Compound, System, Functional, Remark, Result
"a-SiO₂ surface, OH coverage 4.1 nm⁻²", "reaction O-H* + HfCl4 → O-HfCl3* + HCl (first ligand exchange), 1.45 nm² cell", ωB97M-V//r²SCAN+rVV10, not checked against measurements; one patch of a glass that a learned potential made; the reference surface relaxed to a lower form, "adsorption energy before reaction (negative if bound) -1.32 eV; E(separated products) − E(separated reactants) -0.64 eV; reaction energy ΔE, separated reactants → adsorbed products (before desorption) -1.03 eV; desorption energy of the gas-phase product 0.39 eV"
"Si(110), with one H on each top Si atom", "etch step (*Si)(*SiH)2SiCl + HCl(g) → (*Si)(*SiH)SiCl2 + *SiH2 (HCl breaking the Si-Si chain bond), 1.25 nm² cell", rev-vdW-DF2//r²SCAN+rVV10, not checked against measurements, reactant adsorption energy (negative if bound) -0.20 eV; product energy relative to the separated reactants 0.83 eV